Simulation summary

Cs2UO2Cl4 (C2/m, monoclinic), neutral vacancy on the Cl sublattice, 36 atoms per supercell
functional: DFT (PBEsol)
mean outward displacement of first-shell atoms from the defect site: 0.214 Å
largest displacement magnitude among host-lattice atoms: 0.412 Å

SrCaNi3 (P3m1, trigonal)
functional: DFT (PBEsol)
enthalpy of formation: -0.08 eV atom⁻¹

HfTa2NbN4 (P3m1, trigonal)
functional: r2SCAN+rVV10
average DOS within approximately ±0.4 eV of the Fermi level: 0.229 states/eV per atom

Bi2SSe2 (Pnma), (001) surface, 11.2 Å film
functional: HSE06 hybrid DFT
mean nearest-neighbour (NN) spacing: 2.657 Å
separation of the film's two opposite outermost atomic planes: 10.64 Å
closest atom–atom distance: 2.543 Å

Ni3B (Cmcm, orthorhombic), Ni-site Co (14-fold site), substitution level 1/18
functional: r2SCAN meta-GGA
substitution energy: 0.26 eV

NaAg2Cl3 (I4/mmm, tetragonal), (1 0 0) surface plane, t_film = 7.8 Å
functional: r2SCAN+rVV10
EA: 3.47 eV

Y2Pt4InGa (P-3m1, trigonal), (10-10) surface plane, t_film = 3.8 Å
functional: HSE06 hybrid DFT
electron work function: 3.66 eV

La2MnIr4As3 (C222, orthorhombic)
functional: r2SCAN meta-GGA
remark: not the ground state
a: 5.943 Å
unit cell dimension b: 5.944 Å
c: 10.49 Å